Simulation summary

* a 5-atom Sb cluster on W(110), lowest form found, unreacted with the surface: RPBE (remark: the same calculation in r2SCAN+rVV10 missed its lab check) Eb/n relative to isolated adatoms (positive = attractive) -0.19 eV, E_bind per atom, free-atom reference (positive = stable) 3.98 eV, dissociation energy into adsorbed 3-atom and 2-atom clusters -0.21 eV